Computed values

DFT (PBEsol) gives a neutral Ir-on-Cu antisite in Sc2IrCu in P4/mmm (32-atom cell, from the pure elements) a formation energy of -1.5 eV.

DFT (r2SCAN) predicts that Mn substituting for Ir in Ir2NiGa in Fm-3m (1 in 16) has a length of lattice vector a of 5.957 Å, an average of the 8 shortest interatomic distances from the doping site of 2.555 Å and a volume change per atom of 0.019 %.

hybrid DFT (HSE06) predicts that a neutral missing iron atom in tetragonal FeAgI₄ in I4̄, no. 82 (simulation box of 30 atoms) (remark: not the ground state) has a theoretical maximum gap around the Fermi energy of 0.740 eV, a total spin moment m_s of the cell of 19 μ_B and a highest spin magnetic moment among all atomic sites of 3.803 μ_B.

DFT (r2SCAN) predicts that selenium incorporated on the antimony sublattice in tetragonal ordered AlP₀.₅Sb₀.₅ in I4̄2d, no. 122 (1 in every 10 substituted) (remark: doubtful) has a substitution energy E_sub of -0.2 eV.

DFT (PBEsol) predicts that triclinic RhIr₂S₈ in P1̄, no. 2 has a mean atomic volume of 16 Å³/atom.

r2SCAN+rVV10 predicts that a neutral Pt vacancy in La3Pt2NiIn3 in P31m (27-atom cell, from the pure elements) has a formation energy of 2.4 eV.

r2SCAN+SOC predicts that the (001) face of body-centered cubic tantalum metal (thickness t = 4.9 Å) has a mean density of states in a window of roughly ±0.2 eV centred on E_F of 0.793 states/eV per atom.

DFT (r2SCAN) predicts that monoclinic Zr₅Hf₂C₃N₄ in Cm, no. 8 has a length of lattice vector a of 5.664 Å, a unit-cell edge length b of 3.270 Å and a length of lattice vector c of 18.79 Å.

hybrid DFT (HSE06) predicts that the (100) face of tetragonal CaCs₂Cl₂I₂ in I4/mmm, no. 139 (thickness t = 8.1 Å) has a VBM depth below vacuum of 5.8 eV.

DFT (r2SCAN) predicts that the (110) face of tetragonal Cu₃AuPd₂ in P4/mmm, no. 123 (thickness t = 8.6 Å) has a mean NN distance of 2.566 Å, a film thickness t from the outermost nuclear positions of 6.527 Å and a minimum atomic pair distance r_min of 2.525 Å.

DFT (PBEsol) gives LaLu3Al4O12 in Im-3m a harmonic average of the effective mass of holes over crystal directions of 0.763 m₀ and a frequency of the highest optical mode at Γ in the computed cell of 819.7 cm-1.

DFT (PBEsol) gives the (010) surface of YPtAg in Cmcm (14.3 Å film) a mean density of states in a window of roughly ±0.2 eV centred on E_F of 0.480 states/eV per atom.